Computed values

ordered Ba$_{0.5}$Sr$_{0.5}$ (0 1 0) surface in Cmmm, thickness t = 16.8 Å
functional: PBEsol
surface energy: 0.4 J/m2